{"compound": "CF/WSeTe van der Waals heterostructure", "method": "r2SCAN+rVV10", "binding energy [meV/Å²]": 15.2, "spacing [Å]": 3.32}
{"compound": "MoSi2N4/In2Se3-oct van der Waals heterostructure", "method": "r2SCAN+rVV10", "binding energy [meV/Å²]": 16.4, "spacing [Å]": 3.42, "interface dipole [eV]": -0.295}
{"compound": "ZrNCl on MoSi2N4", "method": "r2SCAN+rVV10", "binding energy [meV/Å²]": 16.6, "spacing [Å]": 3.27, "interface dipole [eV]": 0.00852}
{"compound": "W0.5Mo0.5S2/PtTeSe van der Waals heterostructure", "method": "r2SCAN+rVV10", "binding energy [meV/Å²]": 16.1, "spacing [Å]": 3.39, "interface dipole [eV]": -0.0348}
{"compound": "WSe2/GaS van der Waals heterostructure", "method": "r2SCAN+rVV10", "binding energy [meV/Å²]": 14.9, "spacing [Å]": 3.53, "interface dipole [eV]": 0.0216}
{"compound": "GaGeTe/ZrNCl van der Waals heterostructure", "method": "r2SCAN+rVV10", "binding energy [meV/Å²]": 12.1, "spacing [Å]": 3.63, "interface dipole [eV]": 0.0599}
{"compound": "PtSeS/MgAl2Se4 van der Waals heterostructure", "method": "r2SCAN+rVV10", "binding energy [meV/Å²]": 12.9, "spacing [Å]": 3.38, "interface dipole [eV]": 0.169}
{"compound": "HfSe2/PtS2 van der Waals heterostructure", "method": "r2SCAN+rVV10", "binding energy [meV/Å²]": 14.4, "spacing [Å]": 3.37, "interface dipole [eV]": -0.0177}
{"compound": "InOBr on GeSe", "method": "r2SCAN+rVV10", "binding energy [meV/Å²]": 12.8, "spacing [Å]": 3.40, "interface dipole [eV]": -0.0522}
{"compound": "GaSe on SnS", "method": "r2SCAN+rVV10", "binding energy [meV/Å²]": 15.1, "spacing [Å]": 3.50, "interface dipole [eV]": -0.0580}
{"compound": "W0.5Mo0.5Se2/SnS2 van der Waals heterostructure", "method": "r2SCAN+rVV10", "binding energy [meV/Å²]": 14.8, "spacing [Å]": 3.46, "interface dipole [eV]": -0.0250}
{"compound": "Cu2WS4 on WSTe", "method": "r2SCAN+rVV10", "binding energy [meV/Å²]": 14.9, "spacing [Å]": 3.50, "interface dipole [eV]": 0.102}